Compound & Symmetry & Case & Method & Result \\
\hline
Sn$_2$GeSe$_6$ & C2/m, #12 & nanosheet, 1 layer thick & r²SCAN+D3(BJ) & electron affinity (EA) 5.46 eV \\
(100)-oriented Ga$_2$PdIrLa surface & P4/nmm, #129 & 8.5 Å thin film & PBEsol & N(E) within ~0.2 eV of E$_F$ 0.662 states/eV per atom \\